Computed values

crystal	space group	system	functional	remark	result
Li3LuO3	#148	-	DFT-HSE06	-	calculated energy gap 6.29 eV
Gd3GaO6	Cmc21	-	HSE06, on the structure from r2SCAN	-	HSE06 electronic dielectric constant 3.81
Ca3CoNb2O9	#14	-	DFT-r2SCAN	-	ρ 4.73 g/cc; energy relative to competing phases -4 meV per atom; E_coh per atom 6.25 eV/atom
HgCdSeS	R3m	(11-20) surface	DFT-r2SCAN	-	valence band maximum below the vacuum level 5.75 eV
Sc2TeSe2	Immm	-	strained cells' stresses (r2SCAN)	-	longitudinal modulus M passed to AMSET 88 GPa
CdNpO4	#12	-	DFT-HSE06	-	calculated energy gap 2.46 eV
CdAu2GeS4	#33	(011) surface plane	DFT-r2SCAN	-	surface energy γ 0.29 J/m2
InGaAsP	#160	-	r2SCAN+rVV10	-	G 39 GPa; modulus of elasticity 100 GPa
Cs2CdSnO4	#82	-	DFT-r2SCAN	-	net magnetization 0.00 μB per atom
RbAg2AsS4	#23	(010) surface plane	DFT-r2SCAN	-	surface energy γ 0.17 J/m2
MoNiB2	#62	(210) surface plane, nonmagnetic calculation	DFT-r2SCAN	-	work function φ 5.06 eV
GdCuAl3	I4mm	-	DFT-r2SCAN	-	TDDFT absorption depth at 30.4 nm 29.9 nm; TDDFT absorption depth at 58.4 nm 47.0 nm; TDDFT reflectance at 30.4 nm 0.50 %; TDDFT reflectance at 58.4 nm 1.15 %
CoPdAs4	P21/c	-	DFT-r2SCAN	-	ρ 7.65 g/cc; energy relative to competing phases 63 meV per atom; E_coh per atom 3.62 eV/atom; electronic DOS g(E_F) 0.43 per eV per atom
Ba8O7	#225	-	optB86b-vdW	the magnetic order is undecided	net magnetization 0.08 μB per atom
Hf2Ge	#140	(110) surface plane	DFT-r2SCAN	-	surface energy γ 2.54 J/m2
Ba2Ag3InSn4	#5	(101) surface plane	DFT-r2SCAN	-	surface energy γ 0.56 J/m2